Calculated properties

gas-phase dissociative ionization e⁻ + i-C3F7 → CF3CCF3⁺ (rearranged) + F + 2 e⁻, parent molecule: heptafluoroisopropyl radical | PBE0-D3(BJ)//ωB97X-D3(BJ) (remark: not checked against measurements) | reaction threshold energy from thermochemistry at 0 K: 13.09 eV
W (110), bare, reaction Hf(NMe2)4 → C8H23HfN4* + H* (by C-H scission; Hf(NMe2)4 = tetrakis(dimethylamido)hafnium) at a full inhibitor layer of ethanethiol (bound by EtSH → C2H5S* + ½ H2; 6.1 per nm²), A = 1.48 nm² per cell | optB88-vdW//r²SCAN+rVV10 (remark: not checked against measurements; other bonds change too; the inhibitors move aside, over an unknown barrier) | ΔE, separated reactants → adsorbed products: 1.49 eV
polar orthorhombic Hf$_{0.5}$Zr$_{0.5}$O$_2$ (space group 29) with cation-site Gd at 6.25% and compensating O vacancies on 1.56% of the O sublattice, Hf$_{15}$Zr$_{15}$Gd$_2$O$_{63}$ SQS (one configuration), (111) film strained biaxially by +1%, collective polarization reversal with role reversal of polar and spacer layers | DFT-PBEsol (remark: not checked against measurements) | barrier height for polarization switching: 37.9 meV per formula unit | E$_{reversed}$ − E$_{initial}$ (dopants fixed in place): 15.1 meV per formula unit | spontaneous polarization P$_s$ (half the switched charge along c): 46.1 μC/cm²
Sr-site-substituted SrTiO$_3$ in the perovskite structure (1 Ba per 4 f.u.), (111) film, 0% epitaxial strain, Pm phase | r²SCAN+rVV10 (remark: not checked against measurements; for one orientation of the dopants) | largest deviation of O from its ideal lattice site: 0.04 Å
polar orthorhombic ZrO$_2$ (space group 29) with cation-site Be at 9.38% and compensating O vacancies on 4.69% of the O sublattice, σ = 0, single SQS configuration, Zr$_{29}$Be$_3$O$_{61}$ | DFT-PBEsol (remark: not checked against measurements; a more distorted form of the stress-free polar phase is lower) | one third of the trace of the optical dielectric tensor: 5.20
interstitial H in amorphous InGaZnO4 of low density (5.24 g/cm³), mean over sites | HSE06 (relaxed in HSE06) (remark: a learned potential made the glass; not checked against measurements; some of its traps are shallow in r2SCAN, and may ionise in a larger cell) | energy of a hydroxyl with two nearby trapped electrons relative to the hydride in charge state -1: -0.64 eV
neutral Cs atom interacting with a neutral Bi atom in vacuum, lowest electronic state found, unrestricted calculation | scalar-relativistic CCSD(T) (remark: unlike r2SCAN's) | number of excess majority-spin electrons at a distance of 0.7 Å: 4 | number of excess majority-spin electrons at a distance of 0.8 Å: 4
Rh in No. 225, vacancy-mediated jump of one Cu solute atom into an adjacent vacant Rh site, d = 2.69 Å, Δ(x, y, z) = (0, 0.5, 0.5) in fractional coordinates | DFT-PBEsol (remark: not checked against measurements) | migration energy E$_m$: 0.94 eV
β-Si$_3$N$_4$ in No. 176, Hf-for-Si substitution (HfSi), with 1 × 10²⁰ cm⁻³ of charge-neutral defects | PBEsol (partly with r²SCAN force constants) + T-matrix and Boltzmann transport (remark: the same calculation in r2SCAN missed its lab check; this method makes the pure crystal's conductivity far too high) | lattice thermal conductivity perpendicular to the c axis at 300 K: 36.7 W m-1 K-1 | lattice thermal conductivity along the c axis at 300 K: 70.6 W m-1 K-1
gaseous PH2(NEtMe) | PBE0-D3(BJ) | molecular dipole: 1.48 D | highest occupied molecular orbital (HOMO) energy: -6.51 eV | calculated frontier orbital energy gap: 6.24 eV | E$_{ZPE}$: 338.1 kJ/mol | standard entropy S° at 298 K: 350 J/(mol K) | harmonic wavenumber of the most intense infrared absorption: 2272 cm-1
gaseous GeF4(py), name: tetrafluoro(pyridine)germanium | ωB97M-V//ωB97X-D3(BJ) | energy of the optimised cation (weakly bound fragments) relative to the cation at the neutral geometry: -0.94 eV | anion relaxation energy (E$_{relaxed}$ − E$_{neutral}$ geometry): -0.65 eV
OH-terminated amorphous SiO$_2$ (4.1 OH nm⁻²), Si atom (in C4H12NSi; bonded to 2 H and N, and to O of the surface) of the adsorbed product of the step O-H* + SiH2(NEt2)2 → O-SiH2(NEt2)* + HNEt2, coverage 0.69 × 10¹⁴ cm⁻² | r²SCAN on r²SCAN+rVV10 geometries (remark: one small patch, and a learned potential made the glass; the surface is metastable, as it has a lower form; the product may have lower forms) | ground-state Bader charge of Si: 2.88 e | final-state partial charge on Si from Bader analysis, including the charge of the core hole: 2.49 e | core-hole-induced increase in the adsorbate's Bader electron count (overestimates CT): 0.23
antipolar orthorhombic (Pbca) ZrO2 with Ni on 9.38% of the cation sites and compensating vacancies on 4.69% of the O sites, stress-free, one quasi-random Zr29Ni3O61 cell | HSE06 on r²SCAN+rVV10 geometries (remark: not checked against measurements) | highest occupied state relative to that of the ferroelectric Pca2_1 phase (anion alignment): 0.17 eV | CBO with respect to the polar Pca21 phase, aligned at the anions: -0.20 eV
CH$_3$ on Mo(110) at an initial Cp coverage of 2.3 nm⁻², in-plane cell area 1.75 nm² | rev-vdW-DF2 (remark: this method missed its lab check on clean surfaces) | E$_{ads}$ (negative if bound): -2.64 eV
an N vacancy in a stack of monoclinic HfO2(001) between TiN(111) electrodes, 3.5 Å inside the electrode from interface 1, at a site bonded to 6 Ti, 6.3×10¹³ per cm² | DFT-PBEsol (remark: one site in one model; not checked against measurements) | E$_f$(E$_F$,electrode) relative to molecular N$_2$: 2.99 eV
C2H4 adsorbed on Si-terminated NiSi2(111) | rev-vdW-DF2 | ΔE$_{ZPE}$,ads: 0.06 eV | sum of net atomic Bader charges over the adsorbate: -1.13 e | Δφ on adsorption at 1.15 nm² per adsorbate: -0.26 eV | highest harmonic wavenumber of the adsorbate: 2990 cm-1
interstitial C near the interface of SiO$_2$ with the polar 4H-SiC faces, (0001) and (000-1), depth 2.2 Å in a-SiO$_2$ from interface 2 with the C face (000$\bar{1}$) of 4H-SiC, bonding 2O+1Si (charge +2) and 1O+2Si (charge -2) | DFT-HSE06 (remark: one site in one model; includes a wider rearrangement of the stack; this method missed its lab check) | effective U for charge state +1: -0.09 eV | effective U for charge state 0: 2.36 eV | effective U for charge state -1: 1.10 eV
dissociative electron attachment to gas-phase CFClBr yielding CFCl⁻ + Br | r²SCAN-D4//ωB97X-D3(BJ) (remark: not checked against measurements) | reaction threshold energy from thermochemistry at 0 K: 0.93 eV
α-AlF$_3$, Zn interstitial defect (Zn$_{\mathrm{i}}$) | G0W0 from r²SCAN + r²SCAN relaxation energies (remark: a lower state may be missing; an unsure finite-size correction; the host's gap may be too narrow; not converged with the cell's size; not checked against measurements) | (2+/1+) CTL above the VBM: 8.44 eV
polar o-phase (Pca21) Hf$_{0.25}$Zr$_{0.75}$O$_2$ containing uncompensated O vacancies at a site concentration of 1.56%, σ = 0, single SQS configuration, Zr$_{24}$Hf$_8$O$_{63}$ | DFT-HSE06 (remark: not checked against measurements) | mean static dielectric constant at fixed strain: 23.7 | one third of the trace of the optical dielectric tensor: 4.80 | static dielectric constant for E ∥ a (long axis), clamped cell: 20.4 | clamped static relative permittivity along b: 25.5 | ε$_c$ at fixed strain (static, polar axis): 25.1
gaseous HfCl(NMe2), name: chloro(dimethylamido)hafnium | CCSD(T)//ωB97X-D3(BJ) (remark: not checked against measurements; the spin-orbit correction may lower a closed shell slightly too much) | vertical ionization energy: 6.97 eV | adiabatic ionization energy (AIE): 6.71 eV | vertical electron affinity (VEA): 0.37 eV | adiabatic electron affinity EA_ad: 0.54 eV
ionizing collision of an electron with a free FeF$_2$(CO) molecule producing FeF(CO) + F⁺ + 2e | CCSD(T)//ωB97X-D3(BJ) (remark: not checked against measurements) | reaction threshold energy from thermochemistry at 0 K: 22.33 eV
indium zinc oxide (amorphous, 1 In per 2 Zn), O atom (bonded to 3 In and 1 Zn; 2.80 Å from the defect) at an O vacancy holding two H (charge 0; as two H on metals; the missing O was bonded to 4 In; nearest metals In at 2.3 Å, In at 2.6 Å, In at 2.6 Å, In at 2.8 Å and Zn at 3.0 Å) | HSE06 on r²SCAN geometries (remark: such values missed their lab check; a learned potential made the glass) | C_Q (e²qQ/h) of ¹⁷O: 2.49 MHz
Si(100)-(2×1), with one H on each dimer atom, after replacing 5.1 H per nm² by Br, 1.18 nm² cell | r²SCAN+rVV10 (remark: this method missed its lab check on level shifts) | vacuum level shift relative to the unmodified surface, referenced to the electrostatic potential deep in the slab: 0.75 eV